Simulation summary

Within rev-vdW-DF2//r²SCAN+rVV10, the etch step (*O)3SiF + HCl(g) + H2O(g) → (*O)2SiClF + *OH + H2O(g) (HCl breaking the Si-O back bond, with H2O as the proton's relay) on a-SiO2 (4.1 OH/nm²) (Si site with initial bond lengths Si-F 1.58 Å and Si-O 1.60, 1.61, 1.63 Å, breaking the 1.63 Å bond, 1.45 nm² cell) (remark: not checked against measurements; one patch of a glass that a learned potential made; one site of one small amorphous model; the reference surface relaxed to a lower form; the surface is metastable, as it has a lower form) is found to have a ΔE_ads of the co-adsorbed reactant pair (negative if favorable) of -0.98 eV, a reaction energy from separated reactants to separated products of -0.69 eV, a ΔE_rxn (separated reactants → separated products, best site found) of -0.74 eV, a ΔE (separated reactants → adsorbed products) of -1.49 eV and an energy required to desorb the volatile reaction product of 0.80 eV.